First-principles data

an added Co atom in a-La₂O₃ (q = +1, mean over supercells) was studied in HSE06 on r²SCAN geometries (remark: not checked against measurements; a learned potential made the glass; the glass settles at the lowest site, which raises the barrier; a lower path may be missing), where its barrier to migrate 10 Å from its lowest site equals 2.87 eV.